Computed values

Within r2SCAN, trigonal rubidium scandium indium oxide (Rb2Sc2In2O7) (space group No. 162) is found to have a me* (DOS) of 0.49 m_e, an effective conduction band density of states (300 K) of 8.6e+18 per cm³, an energy offset of the second conduction band from the first of 2.13 eV, an effective mass (holes) of 2.6 m_e, a density-of-states mass md* for holes of 6.9 m_e and a hole effective density of states (Nv) at room temperature of 4.6e+20 per cm³.

Within r2SCAN, tetragonal Mg-Ni-Rh compound Mg6NiRh2 (space group No. 136) is found to have a R(450 nm) of 49 %, a R(550 nm) of 52 %, a R(633 nm) of 55 % and a R(650 nm) of 56 %.